At the DFT-PBEsol level, W4Pt5Cu [P4/mmm] (remark: without LO-TO splitting) shows a highest zone-center phonon frequency of 222 cm-1.

At the r2SCAN+SOC level, a neutral vacancy on the aluminum sublattice (V_{Al}) in Mo2Al [P-3m1] (calculated in a cell of 27 atoms) shows a density of states within about 0.4 eV of the Fermi level of 0.497 states/eV per atom.

According to HISS+SOC, a (110)-oriented chalcopyrite CdSnSb2 surface (film 4.6 angstroms in thickness) has a calculated band gap of 1.26 eV.

According to vdW-DF2, Ti6Bi2N [P-3m1] has a density of states within about 0.2 eV of the Fermi level of 1.130 states/eV per atom.

According to DFT-r2SCAN, LaPtAuAl2 [P4/nmm] has a density of states within about 0.2 eV of the Fermi level of 0.587 states/eV per atom.

According to DFT-r2SCAN, CsCuCdS2 [Cmme] has a density of 4.536 g/cm³, a mean distance to the nearest neighbour of 2.514 Å, a lattice constant a of 6.569 Å, a lattice constant b of 14.32 Å, a lattice constant c of 5.806 Å and a mean distance from S to its nearest neighbour of 2.142 Å.

At the vdW-DF3-opt1 level, ruthenium replacing palladium (Ru_{Pd}) in pyrite-type palladium dinitride (1-in-16 replacement) (remark: doubtful: it includes the strain energy of another functional's geometry) shows a substitution energy of -0.04 eV.

According to DFT-r2SCAN, In4GaBAs6 [Pm] has a density of 5.527 g/cm³, a mean distance to the nearest neighbour of 2.417 Å, a lattice constant a of 7.173 Å, a lattice constant b of 4.106 Å, a lattice constant c of 10.10 Å and a β of the conventional cell of 90.91 °.

At the r2SCAN+D3(BJ)-ATM+SOC level, silicon replacing arsenic (Si_{As}) in Ta4C2SbAs [P-6m2] (1-in-4 replacement) shows a density of states within about 0.4 eV of the Fermi level of 0.344 states/eV per atom.

At the DFT-r2SCAN level, indium replacing zinc (In_{Zn}) in chalcopyrite zinc silicon diarsenide (1-in-8 replacement) shows a substitution energy of 1.38 eV.

According to DFT-HSE06, the (110) surface of RhIn2 [Fm-3m] (11.1 Å film) has a calculated band gap of 0.00 eV.

At the DFT-r2SCAN level, Pb2ZnSnSe2Te2 [P-1] shows a mean distance from Zn to its 6 nearest neighbours of 2.919 Å.

According to AM05, ordered In0.6Al0.4P0.6Sb0.4 [R3m] (remark: doubtful: it includes the strain energy of another functional's geometry) has a formation energy of -0.16 eV/atom.

At the DFT-HSE06 level, a neutral oxygen self-interstitial (O_{i}) in barium bismuth oxyborate [C2/m] (calculated in a cell of 42 atoms) shows a calculated widest gap near the Fermi level of 4.100 eV and a calculated gap between filled and empty levels of 4.100 eV.

At the DFT (LDA) level, AgCu7 [P4/mmm] (remark: doubtful: it includes the strain energy of another functional's geometry) shows a formation energy of 0.07 eV/atom.

According to WC, neutral aluminum on the phosphorus site (Al_{P}) in ordered AlP0.25As0.75 [I-42m] (relative to the pure elements, supercell of 64 atoms) (remark: doubtful: it includes the strain energy of another functional's geometry) has a formation energy of 4.20 eV.

At the DFT-r2SCAN level, indium replacing copper (In_{Cu}) in auricupride (AuCu3) (1-in-24 replacement) shows a substitution energy of 0.12 eV.

At the PET-OMat-S (machine-learned potential) level, a (11-20)-oriented SrNiSi2 surface [R3m] (film 9.7 angstroms in thickness) shows a surface energy of 0.79 J/m2.

At the DFT (LDA) level, a (010)-oriented YIrSi surface [Pnma] (film 6.3 angstroms in thickness) (remark: doubtful: it includes the strain energy of another functional's geometry) shows a surface energy of 2.21 J/m2.

According to r2SCAN+rVV10, zinc replacing gallium (Zn_{Ga}) in CaGaAlS4 [C2/c] (1-in-6 replacement) has a net spin moment of the cell of 1 μB and a largest spin moment on one atom of 0.152 μB.

At the DFT (LDA) level, HfPtS2Se2 [P-3m1] shows a calculated widest gap near the Fermi level of 0.321 eV and a calculated gap between filled and empty levels of 0.321 eV.

According to DFT-r2SCAN, VAu [P21/m] has a density of states within about 0.2 eV of the Fermi level of 0.773 states/eV per atom and a mean Fermi velocity of 3.247 10⁵ m/s.

At the DFT-HSE06 level, a (0001)-oriented neptunium(III) chloride surface [P6_3/m] (film 10.5 angstroms in thickness) shows a net magnetic moment of 1.00 μB/atom.

In experiments on undoped SiO2 (α-quartz, P3121), the band gap is 8.9 eV. At the DFT (LDA) level, tin replacing silicon (Sn_{Si}) (site 1 of 4) in silicon(IV) oxide [P1] (1-in-16 replacement) shows a calculated widest gap near the Fermi level of 4.248 eV and a calculated gap between filled and empty levels of 4.248 eV.

According to DFT-PBEsol, B6P [R-3m] has a mean electron effective mass of 0.37 m_e.

At the DFT-PBEsol level, zinc replacing nickel (Zn_{Ni}) (site 2 of 5) in VNi12Ga3 [P4/mmm] (with 4.17% zinc) (remark: doubtful) shows a density of states within about 0.4 eV of the Fermi level of 0.816 states/eV per atom, a net spin moment of the cell of 0.000 μB and a largest spin moment on one atom of 0.000 μB.

According to SCAN+rVV10, Cl substituting for S (site 1 of 3) in HfSnS3Te [P3m1] (1 in 12) (remark: doubtful: it includes the strain energy of another functional's geometry) has a substitution energy of 0.20 eV.

At the DFT-r2SCAN level, a neutral arsenic self-interstitial (As_{i}) in Cs2Sr2AsBi [P4mm] (calculated in a cell of 24 atoms) shows a net spin moment of the cell of 1 μB and a largest spin moment on one atom of 0.216 μB.

According to DFT-PBEsol, a (11-20)-oriented V2GaC surface [R3m] (film 5.8 angstroms in thickness) has a net magnetic moment of 0.21 μB/atom.

According to DFT-r2SCAN, Hf4NiPtSi6 [Fmm2] has a volume of 16.0 Å³/atom.

At the r2SCAN+rVV10+SOC level, a sheet of Zr2SSeTe2 [Pm] (3 layers) shows a work function of 4.95 eV.

According to DFT-HSE06, Cd substituting for As in KAs4O6Br [P6/mmm] (1 in 12) has a calculated widest gap near the Fermi level of 4.023 eV and a calculated gap between filled and empty levels of 0.000 eV.